With HISS, we obtain for S on Si's site in 4H-SiC in P63mc (on the quasi-cubic site of Si, net spin 0 μB at charge 0 and 1 μB at charge -1, in a metastable form at charge 0) (remark: such barriers missed their lab check, and real ones can be far lower) a classical barrier for electron capture at charge state 0 (configuration-coordinate diagram) of 0.01 eV and a Marcus barrier for conduction-band electron capture by the 0 charge state of 0.02 eV.
Calculations on a 4-layer stack of InSe in AbbA CaaC AbbA BaaB stacking (sites lettered from the bottom, anions in capitals) with r2SCAN+rVV10 (remark: not checked against measurements) yield a VBM relative to the vacuum level above (at 0.11 of the way from Γ to K) of -5.726 eV, a layer 1 character of the valence-band maximum (bottom layer = 1) of 16 %, a layer 2 character of the valence-band maximum (bottom layer = 1) of 37 %, a layer 3 character of the valence-band maximum (bottom layer = 1) of 34 %, a layer 4 character of the valence-band maximum (bottom layer = 1) of 14 % and a zone-center conduction-band minimum (CBM) measured from the upper-surface vacuum level of -4.545 eV.
With HISS, we obtain for a near-interfacial C DB (three back bonds to Si) with added H in a stack of SiO2 on (11-20)-face 4H-SiC (interface 2, depth 0.9 Å on the 4H-SiC side) (remark: one site in one model; a lower structure may be missing; the same calculation in HSE06 missed its lab check) a reaction energy ΔE for passivation with H2 molecules as the atom reservoir (ΔE < 0 if exothermic, E_F at midgap in 4H-SiC) of -2.07 eV.
Calculations on an O atom (bonded to 1 In and 2 Ga; 3.14 Å from the defect) at an O vacancy (charge 0; the missing O was bonded to 2 In and 1 Ga; nearest metals In at 1.4 Å, Ga at 1.7 Å, In at 2.2 Å, Ga at 3.7 Å and Ga at 3.7 Å) in amorphous InGaZnO4 (a-InGaZnO4) with r2SCAN (remark: such values missed their lab check; a learned potential made the glass) yield an electric quadrupole coupling constant C_Q of the O-17 nucleus of 5.05 MHz and an asymmetry parameter η of the electric field gradient tensor of 0.51.
With rev-vdW-DF2//r2SCAN+rVV10, we obtain for the reaction AcOH → C2H3O2* + H* (by C-H scission; AcOH = acetic acid) on clean Mo(110) surface (A = 1.12 nm² per cell) (remark: r2SCAN+rVV10 missed its lab check on barriers) a ΔE‡ relative to the separated reactants of -1.01 eV.
With rev-vdW-DF2, we obtain for Al in place of one Si atom in the top plane of the Si/Ti-terminated Ti5Si3(0001) surface a height of Al relative to the top atomic plane of the clean surface of 0.39 Å, a shift of Al from its lattice site of 0.40 Å, an Al–Ti nearest-neighbour distance of 2.67 Å, a Bader charge on Al of -0.72 e and a Δr_max (host atoms) of 0.22 Å.
With r2SCAN+rVV10, we obtain for H2O adsorbed on bare Ti(0001) (coverage 0.84 per nm², intact) (remark: the slab's magnetism is unchecked; the slab's magnetism is probably much exaggerated; at best metastable, as a reacted form is lower in r2SCAN+rVV10; some Bader basins are ill defined) a Bader net charge on the adsorbed molecule or its fragments of -0.05 e.
Calculations on Al on Zn's site next to a vacancy of Zn in wurtzite ZnO in P63mc (charge 0, spin 1/2, about C1 symmetry, nucleus: O with 4 Zn at 1.96 to 1.99 Å, 3.0 Å from the atom with the most spin) with HSE06 yield a ¹⁷O A-tensor eigenvalue of smallest magnitude of 1.33 MHz, a ¹⁷O principal hyperfine coupling constant (middle by magnitude) of 1.38 MHz, an oxygen-17 hyperfine interaction tensor eigenvalue farthest from zero of -16.0 MHz and a core contribution to the ¹⁷O Fermi contact term of 4.80 MHz.
Calculations on Nb2SnC MAX phase in P63/mmc with r2SCAN + Boltzmann transport (remark: this method missed its lab check) yield a ρ_a(295 K), phonon-limited of 14.1 μΩ cm, an electrical resistivity due to phonon scattering at 295 K, current along c of 30.3 μΩ cm and an average electrical resistivity over crystal directions at 295 K, phonon scattering only of 17.1 μΩ cm.
With scalar-relativistic LDA, we obtain for an isolated neutral Br–Ta atom pair (lowest-energy electronic solution found, vs. two non-interacting atoms) (remark: not checked against measurements; lacks spin-orbit coupling, which matters here) an interatomic potential energy U(r) at r = 1.8 Å of 0.721 eV, an interatomic potential energy U(r) at r = 2 Å of -3.183 eV and an interatomic potential energy U(r) at r = 2.2 Å of -4.444 eV.
Calculations on the gas-phase dissociation YH(OEt)2⁺ → Y(OEt)2⁺ + H with ωB97M-V//ωB97X-D3(BJ) (remark: not checked against measurements) yield a 0 K dissociation energy of 0.07 eV.
Calculations on the silver-containing Σ = 3 (112)[1-10] symmetrical tilt boundary in face-centred cubic Cu (occupying Cu lattice sites, 6.39 solutes per nm²) with PBEsol + Landauer transport (remark: the same calculation in r2SCAN missed its lab check on pure metals' clean boundaries; the solute changed the boundary's structure; may not be converged) yield a segregation-induced change in GB specific resistance of 0.054 fΩ m², an ASR (area-specific resistance) of 0.158 fΩ m², a mean electron reflectance of 15.1 % and a Landauer–Büttiker conductance per unit area of 0.9582 ×10¹⁵ S/m².